Calculated properties

With DFT (r2SCAN), we obtain for PdSi (Pnma, no. 62) (MnP-type structure, axes b < a < c, in tension along [001], other stresses relaxed) a separation of the palladium–silicon neighbours most extended by the load at 0% applied tensile strain of 2.528 Å, a separation of the palladium–silicon neighbours most extended by the load at 1% applied tensile strain of 2.540 Å, a separation of the palladium–silicon neighbours most extended by the load at 2.5% applied tensile strain of 2.556 Å, a separation of the palladium–silicon neighbours most extended by the load at 5% applied tensile strain of 2.585 Å, a separation of the palladium–silicon neighbours most extended by the load at 7.5% applied tensile strain of 2.619 Å and a separation of the palladium–silicon neighbours most extended by the load at 10% applied tensile strain of 2.656 Å.